First-principles data

r²SCAN gives orthorhombic MgGa2O4 (magnesium gallate) in Pnma a mass density of 5.72 g/cm^3, an energy relative to competing phases of 125 meV/atom and an energy of cohesion of 4.95 eV atom⁻¹. Experiment gives MgGa2O4 (spinel, Fd-3m) a density of 5.298 g/cm³ (X-ray density).